Computed values

hybrid DFT (HSE06) predicts that tetragonal Al₅PtPd₂ (I4/mmm) has a computed E_gap of 0.0 eV.
DFT (r2SCAN) gives monoclinic Co₆Al₅Ga₃ (Pm) (Pm-type order, 58% pairs of dissimilar atoms) a heat of formation of -0.3 eV atom⁻¹.
DFT (r2SCAN) gives orthorhombic YZn₄Ga₂ (Cmmm) (under 5 GPa) a density of states N(E) averaged over approximately EF ± 0.2 eV of 0.262 states/eV per atom, a VRH shear modulus G of 52.67 GPa, a Young's modulus (Voigt–Reuss–Hill average) of 135.9 GPa, a Poisson's ratio (Hill) of 0.290, a longitudinal wave velocity of the polycrystalline aggregate of 4.960 km s⁻¹ and a transverse acoustic velocity vT in polycrystalline form of 2.696 km s⁻¹.
MEAM (force field) predicts that orthorhombic Mn₃Ni₅ (Cmmm) (+1% uniaxial deformation along [010]) (remark: doubtful: it relaxed to a cell whose proportions differ from the given one's by over 8%) has a strain energy of 0.422 meV per atom and a longitudinal stress in uniaxial tension (+) or compression (−) of 1.212 GPa.
AM05 gives trigonal Li₂AgF₃ (P-3m1) (under 3 GPa) (remark: doubtful) a hole effective mass (harmonic mean over directions) of 2.801 m_0.
DFT (PBEsol) gives Co2Pt (P-3m1) (+2% biaxial strain in the (0001) plane, other dimensions held) a net magnetization of 1.3 μ_B/atom.
PET-OMat-S (machine-learned potential) gives orthorhombic Zn₈SeTe₇ (Pmm2) (remark: without LO-TO splitting) an ω_max(Γ) of 195 1/cm.
PET-MAD-S 1.6 (machine-learned potential) predicts that orthorhombic Zr₃TiNb₂Ge₄ (Amm2) has a wavenumber of the lowest-lying optical phonon at the Brillouin zone centre (negative if imaginary) of 107.4 1/cm.
SevenNet-l3i5 (machine-learned potential) gives Y2CuPtGa4Al8 (I4/mmm) a wavenumber of the lowest-lying optical phonon at the Brillouin zone centre (negative if imaginary) of 25.43 1/cm.
MACE-MPA-0 (machine-learned potential) predicts that rhombohedral Ge₄SnS₄Te (R3m) (remark: doubtful: it relaxed to a cell whose proportions differ from the given one's by over 8%) has a single-crystal elastic constant C44 of 18.77 GPa, a Poisson's ratio (Hill) of 0.315, a longitudinal wave velocity of the polycrystalline aggregate of 3.498 km s⁻¹, a transverse acoustic velocity vT in polycrystalline form of 1.819 km s⁻¹ and a Debye temperature from elastic constants of 211.2 K.
EAM (force field) predicts that Zr7Ni6 (R-3m) has a V/N of 16 Å³/atom.
DFT (r2SCAN) predicts that trigonal SnCd₃STe₃ (P3m1) (biaxial ε∥ = -0.8%, (11-20) plane) (remark: doubtful: the gap is so narrow that the bands may be crossed or inverted) has a computed E_gap of 0.1 eV.